Simulation summary

Calculations on Ru on Si's site in Si2CN4 (Aea2) with DD-RSH-CAM yield a nearest-neighbour Ru–N distance, charge state -1 of 1.96 Å, a displacement of Ru from the lattice site in charge state -1 of 0.34 Å, a nearest-neighbour Ru–N distance, charge state -2 of 2.08 Å, a displacement of Ru from the lattice site in charge state -2 of 0.57 Å, a nearest-neighbour Ru–N distance, charge state -3 of 2.03 Å and a displacement of Ru from the lattice site in charge state -3 of 0.86 Å.